Calculations on a neutral Ru-site vacancy (V_Ru) in cubic ScZrRu2 (space group #225) (periodic cell with 32 atoms) with r²SCAN yield a mean outward NN displacement Δr around the defect of -0.016 Å and a max. displacement of host atoms of 0.026 Å.
Calculations on a neutral Fe-on-Mg antisite in MgLa2FeO6 (space group R-3) (40-atom cell) with GGA-PBEsol yield a mean outward NN displacement Δr around the defect of -0.051 Å and a max. displacement of host atoms of 0.075 Å.
Calculations on a neutral Mo-on-W antisite defect (Mo_W) in trigonal WMoAs2Br2 (space group #156) (periodic cell with 24 atoms) with r2SCAN+D3(BJ) yield a mean outward NN displacement Δr around the defect of 0.000 Å and a max. displacement of host atoms of 0.015 Å.
With r²SCAN, we obtain for a neutral Ge-on-Mg antisite in MgLaRu2Ge2 (space group P4mm) (24-atom cell) a mean outward NN displacement Δr around the defect of 0.007 Å and a max. displacement of host atoms of 0.077 Å.
With r²SCAN, we obtain for a neutral Pd-site vacancy (V_Pd) in cubic YAgPd6O8 (space group #200) (periodic cell with 32 atoms) a mean outward NN displacement Δr around the defect of 0.097 Å and a max. displacement of host atoms of 0.229 Å.
With r²SCAN, we obtain for a neutral Ga-on-P antisite defect (Ga_P) (site 2 of 3) in rhombohedral Ga4P3Sb (space group #160) (periodic cell with 32 atoms) a mean outward NN displacement Δr around the defect of 0.025 Å and a max. displacement of host atoms of 0.041 Å.
Calculations on a neutral K-site vacancy (V_K) (site 2 of 2) in rhombohedral K2ScTlBr6 (space group #146) (periodic cell with 30 atoms) with r²SCAN yield a mean outward NN displacement Δr around the defect of 0.144 Å and a max. displacement of host atoms of 1.616 Å.
With r²SCAN, we obtain for a neutral N vacancy (next to 4 Hf and 2 Nb) in Hf2Nb2CN3 (space group P4/mmm) (32-atom cell) a mean outward NN displacement Δr around the defect of -0.021 Å and a max. displacement of host atoms of 0.075 Å.